1. P-4m2 InAlP2 with 6.8×10²⁰ C atoms/cm³ occupying 6.25% of the Al positions, ordered alloy host, neutral dopants in a periodic supercell, lattice fixed at undoped r2SCAN values, Cs site, without spin-orbit coupling: TASK on r2SCAN geometries (remark: not checked against measurements; another form is close in energy, and other methods may prefer it) share of the conduction band edge on C 1.8 %, spin splitting of the conduction band edge (minority minus majority) 0.029 eV